crystal & space group & case & method & calculated energy separation between the highest filled and lowest empty states [eV] \\
\hline
ordered In$_{0.8}$Ga$_{0.2}$As$_{0.4}$Sb$_{0.6}$ & No. 8 & Zn replacing In (Zn$_\text{In}$) (site 3 of 4), 1/12 substitution & DFT (LDA) & 0.000 \\
InGaP2 & P3m1 & Pb substituting for In (site 1 of 2), 1 in 8 & DFT-PBE & 0.000 \\
Ga$_5$AlAs$_6$ & No. 6 & neutral As vacancy (V$_\text{As}$) (site 4 of 6), 24-atom simulation cell & DFT-PBEsol & 0.000 \\
ordered In$_{0.75}$Ga$_{0.25}$P & No. 215 & neutral In antisite on the P site (In$_\text{P}$), 32-atom simulation cell & DFT-PBEsol & 0.000 \\